Calculated properties

Compound, Symmetry, Theory, Remark, Mixing energy relative to PdSe₂ and PdS₂ in the P3̄m1 structure [meV/atom]
PdSeS, P3m1, PET-OMat-S (machine-learned potential), doubtful: it includes the strain energy of another functional's geometry, 8.218
Pd4SeS7, P3m1, PET-OMat-S (machine-learned potential), doubtful: it includes the strain energy of another functional's geometry, 3.163
trigonal ordered PdSe₁.₅S₀.₅, "P3̄m1, trigonal", PET-OMat-S (machine-learned potential), doubtful: it includes the strain energy of another functional's geometry, 3.588